Crystal, Symmetry, Theory, Result
Cu2InAlSe2S2, P1, DFT (r2SCAN), electron effective mass at 18° from the normal to the ab plane 0.19 mₑ; effective mass of electrons in the plane perpendicular to that direction 0.16 mₑ
LiH3Se2O6, #7, DFT (r2SCAN), valence-band separation Ev1 − Ev2 0.17 eV
Al2AgRbBr8, #147, r²SCAN+rVV10, mean Bader basin volume V_Bader of Rb 31.1 Å³; mean Bader basin volume V_Bader of Ag 20.0 Å³; mean Bader basin volume V_Bader of Al 5.3 Å³; mean Bader basin volume V_Bader of Br 38.7 Å³
Ga4HfSc3, #51, DFT (r2SCAN), nearest-neighbour bond length d(Sc–Ga) 2.87 angstrom; nearest-neighbour bond length d(Hf–Ga) 2.90 angstrom